First-principles data

When lanthanum incorporated on the barium sublattice in Au2BaIn (R-3m) (1 in every 8 substituted) is calculated with r²SCAN, the substitutional energy is 0.15 eV. We ran GGA-PBEsol on molybdenum on a lattice site in diamond cubic silicon (Fd-3m) (1 in every 54 substituted) and found that its substitutional energy is 3.25 eV. We ran r2SCAN+rVV10 on zinc incorporated on the aluminum sublattice (13-fold site) in beta-Al9Mn3Si (1 in every 18 substituted) and found that its substitutional energy is 0.32 eV. We ran HSE06+D3(BJ) on iodine incorporated on the sulfur sublattice in In3SSe2 (C2/m) (1 in every 6 substituted) (remark: doubtful: it includes the strain energy of another functional's geometry) and found that its substitutional energy is 0.91 eV. We ran WC on Sb substituting for Ge (site 1 of 11) in SnGe11 (Pm) (1 in 44) (remark: doubtful: it includes the strain energy of another functional's geometry) and found that its substitutional energy is 0.49 eV. We ran r²SCAN on Ag substituting for Ge in hexagonal Mn3Ge (P63/mmc) (1 in 6) and found that its substitutional energy is 1.13 eV. When As substituting for Ge in YNi2GeP (I4mm) (1 in 5) is calculated with MACE-MPA-0 (machine-learned potential), the substitutional energy is -0.16 eV. When Sb substituting for Se (next to 1 Cd and 3 Hg) in Cd2HgSSe2 (P3m1) (1 in 8) is calculated with PET-OMat-S (machine-learned potential), the substitutional energy is 1.31 eV. We ran GGA-PBEsol on boron incorporated on the sulfur sublattice in S2SbSc4 (P21/m) (1 in every 8 substituted) and found that its substitutional energy is 3.23 eV. When Mg substituting for Ti (12-fold site) in Ti6CuGa2 (P-62m) (1 in 18) is calculated with r²SCAN, the substitutional energy is 0.41 eV. When bromine incorporated on the sulfur sublattice (next to 3 Nb) in NbPtS4 (P-3m1) (1 in every 16 substituted) is calculated with r²SCAN (remark: doubtful: it includes the strain energy of another functional's geometry), the substitutional energy is -0.41 eV. We ran HSE on Cd substituting for Ga (5-fold site) in La2Au4ZnGa3 (P-4m2) (1 in 12) (remark: doubtful) and found that its substitutional energy is 0.69 eV. When tantalum incorporated on the vanadium sublattice in Cr4V3 (R-3) (1 in every 12 substituted) is calculated with r²SCAN, the substitutional energy is 0.50 eV. When carbon incorporated on the nitrogen sublattice in MgN2Ta (I41/amd) (1 in every 16 substituted) is calculated with GGA-PBEsol (remark: doubtful: the cell isn't fully relaxed), the substitutional energy is 2.32 eV. We ran r²SCAN on C substituting for N (site 4 of 6) in Sc2In3AlN6 (Pmm2) (1 in 12) and found that its substitutional energy is 3.71 eV. When tin incorporated on the antimony sublattice in Al3Sb3Ti10 (P-62m) (1 in every 6 substituted) is calculated with HSE, the substitutional energy is 0.69 eV.